Computed values

compound & system & method & remark & infrared band strength per cell for out-of-plane polarisation [km/mol] \\
\hline
α-cristobalite SiO2(101) with 4.9 single silanols per nm² & band of the O-H stretch of hydrogen-bonded OH bonded to Si (the higher in wavenumber of 2 such; one mode per cell) at the reacting site after the step O-H* + SiMe3(OMe) → O-SiMe2(OMe)* + CH4, 1.6 nm² cell & DFT (PBEsol) & not checked against measurements; the product may have lower forms & 220 \\